Simulation summary

r2SCAN+rVV10 run on a-HfO2 (6.7 OH/nm²), reaction O-H* + HfCp(NMe2)3 → O-Hf(C5H5)(NMe2)2* + HNMe2 (HfCp(NMe2)3 = (cyclopentadienyl)tris(dimethylamido)hafnium) at a full inhibitor layer of octylphosphonic acid (bound by OctPO3H2 + OH* → PC8H17O3* + H* + H2O; 5.0 per nm²), less one molecule per cell,, in-plane cell area 1.19 nm² (remark: not checked against measurements; from a constrained structure, not a true saddle; one patch of a glass that a learned potential made; the reference layer relaxed to a lower form) finished: energy of the transition state with respect to the separated reactants = 6.72 eV, activation barrier relative to the adsorbed state = 7.50 eV, change in transition-state energy on inhibition, inhibited minus uninhibited, most favourable site on each surface = 8.45 eV